Computed values

Calculations on LuOBr (lutetium oxybromide) in P4/nmm with r²SCAN+rVV10 yield a field gradient Vzz (Lu) of 19.4 ×10²¹ V/m², a field gradient's asymmetry (Lu) of 0.00, a quadrupole coupling size (Lu) of 1638 MHz, a highest NQR line (Lu) of 351 MHz, a field gradient Vzz (O) of 1.13 ×10²¹ V/m² and a field gradient's asymmetry (O) of 0.00. With r²SCAN+rVV10, we obtain for nitromagnesite (Mg(NO₃)₂·6H₂O) a nearest neighbours (H–O) of 0.97 Å, a nearest neighbours (N–O) of 1.25 Å and a nearest neighbours (Mg–O) of 2.05 Å.